Simulation summary

* ErGa₃ (No. 221), at 5 gigapascals: PBEsol magnetic moment 0.61 μB/atom